{"formula": "FePtNi₂", "sg": "R-3m", "xc": "GGA-PBEsol", "D(E) averaged from about 0.2 eV below to about 0.2 eV above E_F [states/eV per atom]": 1.059, "mean Fermi velocity ⟨v_F⟩ [10⁵ m/s]": 3.275, "spin polarisation in the vicinity of the Fermi level [%]": -65.91, "maximum local spin moment [μ_B]": 2.787}
{"formula": "MoSSe", "sg": "P-6m2", "case": "+1.5% biaxial strain in the (0001) plane", "xc": "B3LYP", "calculated lowest direct bandgap [eV]": 1.538}
{"formula": "Ti₂Ni₂GaP", "sg": "R3m", "xc": "PET-OMat-S+D3(BJ) (machine-learned potential)", "shear modulus (VRH average) [GPa]": 82.48, "VRH Young's modulus [GPa]": 210.4, "elastic stiffness coefficient c11 [GPa]": 264.9, "elastic stiffness coefficient c12 [GPa]": 101.5, "elastic stiffness coefficient c13 [GPa]": 97.40, "elastic stiffness coefficient c33 [GPa]": 282.5}
{"formula": "Mn₂SeTe", "sg": "P-6m2", "case": "-0.8% biaxial strain parallel to (0001)", "xc": "rev-vdW-DF2", "magnetic moment per atom [μ_B/atom]": 0.00}